First-principles data

crystal & space group & case & functional & remark & result \\
\hline
aqueous half-reaction [SnCl4(H2O)2] + 2 e⁻ ⇌ [SnCl4]²⁻ + 2 H2O & - & - & r2SCAN-D4/SMD//B3LYP-D4 with no outer waters and a literature proton hydration energy & the same calculation in ωB97M-V/SMD missed its lab check; the method's mean absolute error on like measurements is 0.26 V & standard half-cell reduction potential versus SHE 0.10 V \\
the aqueous cleavage of the Si-Ge bond of SiH2(OH)-GeH3 (a cluster model of SiGe) by HF2⁻ & - & 3 further explicit waters, etchant at 1 mol/L, associative path & B3LYP-D4/C-PCM & this method missed its lab check; ωB97M-V's barriers for Ge and SiGe are far above those from measured etch rates & ΔG(lower → upper point) at T = 25 °C using the barrier-determining pair from ωB97M-V 51.9 kJ mol⁻¹ \\
one Cl atom replacing one O atom in a-InGaZnO$_4$ at a reduced density of 5.53 g/cm³ & - & first coordination shell of the O site before defect formation: Ga 1.86 Å, Zn 1.94 Å, In 2.32 Å, In 2.40 Å & HSE06 & a learned potential made the glass; not checked against measurements; one site in one model; a lower form of another sort isn't counted & energy change on filling the oxygen vacancy from ½Cl$_2$ (charge 0 before and +1 after, Fermi level at the conduction band edge, negative if favourable) -1.45 eV; energy change on filling the oxygen vacancy from ½Cl$_2$ (charge +2 before and +1 after, Fermi level at the conduction band edge, negative if favourable) -1.62 eV \\
*SiHCl$_2$ → *SiHCl + *Cl over Mo(321) & - & - & optB88-vdW//rev-vdW-DF2 & not checked against measurements & ΔE of reaction with adsorbates at infinite separation -1.08 eV \\
amorphous SiO$_2$ with 4.1 × 10¹⁴ F atoms/cm² & - & etch step (*O)SiF3 + HF(g) + HF(g) → *OH + HF(g) + SiF4(g) (HF breaking the last Si-O back bond, with a second HF as the proton's relay; once the site has reacted with 1 HF), initial d(Si-F) = 1.56, 1.57, 1.57 Å and d(Si-O) = 1.61 Å at the reacting Si, 1.61 Å bond broken, cell area 1.45 nm² & r2SCAN+rVV10 & one patch of a glass that a learned potential made; one site of one small amorphous model; the surface is metastable, as it has a lower form; charges from the smooth valence density & AIM atomic charge of the reacting O at the TS geometry -1.56 e; AIM atomic charge of the reacting Si at the TS geometry 3.30 e \\
an adlayer of atomic Cl on Si-terminated Mo5Si3(110) & - & 1.01 nm² cell & RPBE//rev-vdW-DF2 & not checked against measurements; the surface itself rearranges & mean reaction energy per adsorbate for forming the adlayer from Cl$_2$(g), at 14.9 nm⁻² -0.53 eV \\
gaseous Sn2C6H20O2 in the saturated vapor over solid Sn(Me)3(OH) & - & chain structure, space group P21, an ordered model of a disordered crystal & PBE0-D4//rev-vdW-DF2 & the same calculation in rev-vdW-DF2 missed its lab check on differences between like compounds; melting and decomposition are ignored; this method overstates metal-organics' vapor pressures, on average over tenfold & mole fraction x at the 1 Torr vapor-pressure temperature 4.8e-07 \\
tetragonal MgAl$_2$ & I4$_1$/amd & - & RPBE & not checked against measurements & electron-phonon mass enhancement parameter λ 0.499; transport electron-phonon coupling constant λ$_{tr}$ along a 0.439; transport electron-phonon coupling constant λ$_{tr}$ along c 0.446; logarithmically averaged phonon energy ħω_log 20.3 meV \\
reaction of TiI₄ with SiHCl₃ to form Ti(SiCl₃)I₃ and HI in the gas phase & - & - & transition-state theory with Eckart tunneling on ωB97M-V//ωB97X-D3(BJ) & not checked against measurements & log10 of the per-collision reaction probability at 100 °C in the high-pressure limit -31.4; log10 of the per-collision reaction probability at 200 °C in the high-pressure limit -25.8; log10 of the per-collision reaction probability at 300 °C in the high-pressure limit -22.1; log10 of the per-collision reaction probability at 400 °C in the high-pressure limit -19.5 \\
reaction Rh(acac)(CO)2(g) + Al(CH3)3(g) → RhAl(s) + CH3CCC(CH3)O(g) + C2H2(g) + 3 CO(g) + 4 H2(g) & - & acac: acetylacetonate & r2SCAN+rVV10//rev-vdW-DF2 & this method missed its lab check, putting depositions too far uphill & electronic contribution to the reaction energy 6.96 eV; thermodynamic driving force as ΔG of reaction at 200 °C, each gas at 1 bar 1.57 eV; thermodynamic driving force as ΔG of reaction at 300 °C, each gas at 1 bar 0.65 eV; thermodynamic driving force as ΔG of reaction at 400 °C, each gas at 1 bar -0.28 eV \\
chlorinated monoclinic HfO2(-111), with 9.2 Cl per nm² & - & reaction Hf* + DME(g) → Hf(DME)* (DME = 1,2-dimethoxyethane) at a top Hf atom (originally bonded to 4 O and 3 Cl), 1.31 nm² cell & rev-vdW-DF2//r2SCAN+rVV10 & not checked against measurements; includes the strain of a crowded layer; may include a rearrangement of the surface & ligand-uptake reaction energy -1.71 eV \\
fluorite-type lanthanum dihydride & - & relaxed using the r2SCAN functional & r2SCAN + spin-orbit coupling & - & resistivity–mean free path product, constant-λ approximation 17.4 ×10⁻¹⁶ Ω m² \\